Calculated properties

rev-vdW-DF2 run on the reaction Al(iPr-amd)(CH3)2* → Al(CH3)2* + iPr-amd* on Al-terminated NiAl(100), iPr-amd: N,N'-diisopropylacetamidinate finished: length of the breaking Al-N bond in the transition state = 3.30 Å, magnitude of the imaginary vibrational wavenumber at the saddle point, slab kept rigid = 89 cm^-1, net QTAIM charge on the adsorbate in the transition state = -3.04 e, ZPE correction to the forward barrier = -0.06 eV
rev-vdW-DF2 run on Al(iPr-amd)Cl2(ads) → AlCl2(ads) + iPr-amd(ads) on Ni2Al3(10-11) with Al termination, iPr-amd: N,N'-diisopropylacetamidinate finished: length of the breaking Al-N bond in the transition state = 2.69 Å, magnitude of the imaginary vibrational wavenumber at the saddle point, slab kept rigid = 105 cm^-1, net QTAIM charge on the adsorbate in the transition state = -1.75 e, ZPE correction to the forward barrier = 0.02 eV
rev-vdW-DF2 run on the reaction Al(N(CH3)2)2(MeCp)* → Al(N(CH3)2)(MeCp)* + N(CH3)2* on Al-terminated D023-ZrAl3(110) finished: length of the breaking Al-N bond in the transition state = 2.89 Å, magnitude of the imaginary vibrational wavenumber at the saddle point, slab kept rigid = 110 cm^-1, net QTAIM charge on the adsorbate in the transition state = -1.39 e, ZPE correction to the forward barrier = -0.05 eV